[r²SCAN+U] KFeAlF6 in C2/c: E(VB) − E(VB−1) in the spin channel of the valence-band maximum = 0.00 eV, energy spacing ΔE between the α- and β-spin valence-band tops = 1.90 eV
[r²SCAN] CaHf3N4 in P63/mmc: DOS at the Fermi level = 0.19 per eV per atom
[r²SCAN+rVV10] potassium cerium magnesium selenide (K2CeMgSe4) in P2/m: atomic volume = 27.9 Å³/atom
[r²SCAN] magnesium scandium sulfide (Mg2ScS3) in P-3m1: Sc 3d orbital occupancy per atom = 1.9, S 3p orbital occupancy per atom = 5.2, mean energy of the filled sulfur 3p states measured from the Fermi level = -5.43 eV
[r²SCAN] gadolinium molybdenum carbide (GdMoC2) in Pnma: avg. Bader charge (Gd) = 1.69 e, avg. Bader charge (Mo) = 1.42 e, avg. Bader charge (C) = -1.55 e
[r²SCAN] Sc5P4S in I4/m: DOS at the Fermi level = 0.19 per eV per atom
[r²SCAN] barium gold germanide (BaAu5Ge2) in Immm: Au–Ge nearest-neighbor distance = 2.50 angstrom, Ba–Ge nearest-neighbor distance = 3.48 angstrom
[r²SCAN] La8Ge5Sb in I-4: elastic stiffness constant C16 = 2.3 GPa
[r²SCAN] Sc-Mg-Ni compound Sc3Mg2Ni2 in Cmmm: formation energy = -0.25 eV atom⁻¹
[r²SCAN] NaRa4Sb3O12 in Im-3m: average electron effective mass = 0.35 mₑ
[r²SCAN+rVV10] potassium cadmium uranium sulfide (K2CdUS4) in P2/m: ΔE_hull = 24 meV atom⁻¹, atomization energy per atom = 4.17 eV atom⁻¹, ρ_calc = 4.59 g/cc, formation energy per atom including spin-orbit coupling = -1.482 eV atom⁻¹
[r²SCAN+rVV10] PdNTe in P21/c: DOS at the Fermi level = 0.24 per eV per atom
[r²SCAN] lanthanum bismuth oxide (LaBiO4) in P21/c: elastic shear modulus = 54.8 GPa, Young's modulus = 143 GPa, Poisson ratio = 0.31, ρ_calc = 7.64 g/cc, bulk modulus (K) = 124 GPa, universal elastic anisotropy index = 0.39
[r²SCAN] Mg2UTeO8 in Cmmm: atomic volume = 11.8 Å³/atom
[r²SCAN] Li3NbS4 in I-43m: energy separation between the two highest valence bands = 0.00 eV
[r²SCAN] zirconium manganese arsenide (ZrMnAs2) in P4/nmm: elastic shear modulus = 61.1 GPa, Young's modulus = 155 GPa, Poisson ratio = 0.26, ρ_calc = 7.05 g/cc, bulk modulus (K) = 110 GPa, universal elastic anisotropy index = 0.19